formula, case, theory, remark, result
Al vacancy in the near-interface region of SiO2 on polar-face Al0.25Ga0.75N, "3.1 Å into the Al0.25Ga0.75N from interface 1, the metal face, (0001), of Al0.25Ga0.75N against SiO2, at a site bonded to 4 N", HSE06, one site in one model; not converged with the cell's size; this method missed its lab check, position of the vertical -1 → -2 level above the top of the valence band of Al0.25Ga0.75N 2.60 eV; relaxation energy after the vertical transition from charge -1 to -2 0.73 eV; position of the vertical -2 → -1 level above the top of the valence band of Al0.25Ga0.75N 1.23 eV; relaxation energy after the vertical transition from charge -2 to -1 0.64 eV; configuration coordinate displacement ΔQ for the -1/-2 transition 2.3 amu^½ Å
Ga vacancy near the interface of Si3N4 on the polar faces of Al0.25Ga0.75N, "5.8 Å into the Al0.25Ga0.75N from interface 1, the metal face, (0001), of Al0.25Ga0.75N against Si3N4, at a site bonded to 4 N", HSE06, one site in one model; this method missed its lab check, position of the vertical -2 → -3 level above the top of the valence band of Al0.25Ga0.75N 3.16 eV; relaxation energy after the vertical transition from charge -2 to -3 0.74 eV; position of the vertical -3 → -2 level above the top of the valence band of Al0.25Ga0.75N 1.83 eV; relaxation energy after the vertical transition from charge -3 to -2 0.59 eV; configuration coordinate displacement ΔQ for the -2/-3 transition 1.9 amu^½ Å